DFT results

Formula	Space group	Functional	Remark	Result
Al6P3SbAs2	Cm	TASK	-	harmonic mean of the directional hole effective masses 0.393 m0
CaBiSbTiO6	R3, No. 146	MS1	-	harmonic mean of the directional hole effective masses 3.730 m0
YCuSnSe2S	Cc, No. 9	PBEsol	-	harmonic mean of the directional hole effective masses 0.848 m0; highest phonon frequency at q = 0 for the cell used in the calculation 268.7 cm⁻¹; energy of mixing ΔE_mix (reference states: YCuSnS3 and YCuSnSe3, both in space group Ama2) 3.585 meV/atom
LuAlTa2O8	Imm2	PBEsol	-	harmonic mean of the directional hole effective masses 3.257 m0; VRH shear modulus G 95.03 GPa; Hill-averaged Young's modulus 247.7 GPa; ν_VRH 0.303; polycrystalline longitudinal elastic wave velocity v_l 6.367 km s⁻¹
CsRbV2N4	F-43m, No. 216	r2SCAN	doubtful	harmonic mean of the directional hole effective masses 0.288 m0
In3Al2P2As3	R3m, No. 160	LDA	doubtful: the gap is so narrow that the bands may be inverted	harmonic mean of the directional hole effective masses 0.089 m0
MgSnN2	R3m, No. 160	MGGAC	doubtful: the gap is so narrow that the bands may be inverted	harmonic mean of the directional hole effective masses 0.295 m0
SrCa5O6	C2/m, No. 12	PBEsol	-	harmonic mean of the directional hole effective masses 0.824 m0; VRH shear modulus G 74.76 GPa; Hill-averaged Young's modulus 183.0 GPa; ν_VRH 0.224; polycrystalline longitudinal elastic wave velocity v_l 7.468 km s⁻¹
MoWO4Cl4	Pm, No. 6	r2SCAN+rVV10	doubtful	harmonic mean of the directional hole effective masses 1.857 m0
Ca2MgO3	P-3m1, No. 164	SG4	-	harmonic mean of the directional hole effective masses 0.882 m0; VRH shear modulus G 79.69 GPa; Hill-averaged Young's modulus 196.8 GPa; elastic constant C11 221.8 GPa; elastic constant C12 78.34 GPa
Mg2PbSiP4	I-4, No. 82	rVV10	-	harmonic mean of the directional hole effective masses 0.274 m0; VRH shear modulus G 27.61 GPa; Hill-averaged Young's modulus 71.55 GPa; elastic constant C11 85.45 GPa; elastic constant C12 44.79 GPa
BeZnSi2As4	I-42m	r2SCAN	-	harmonic mean of the directional hole effective masses 0.213 m0
Ba3CaSi8	R32	HISS	-	harmonic mean of the directional hole effective masses 0.261 m0; VRH shear modulus G 41.34 GPa; Hill-averaged Young's modulus 101.8 GPa; highest phonon frequency at q = 0 for the cell used in the calculation 419.7 cm⁻¹; energy of mixing ΔE_mix (reference states: BaSi2 and CaSi2, both in space group P4332) 2.734 meV/atom; ν_VRH 0.231
In3P2As	Imm2, No. 44	r2SCAN	-	harmonic mean of the directional hole effective masses 0.130 m0; VRH shear modulus G 32.77 GPa; Hill-averaged Young's modulus 84.02 GPa; ν_VRH 0.282; empirical-model Hv 4.948 GPa
KCdP	P-6m2, No. 187	HLE16	doubtful	harmonic mean of the directional hole effective masses 0.271 m0
BaRa3F8	Pm-3m	r2SCAN-L	-	harmonic mean of the directional hole effective masses 3.497 m0; energy of mixing ΔE_mix (reference states: RaF2 and BaF2, both in space group Fm-3m) 2.458 meV/atom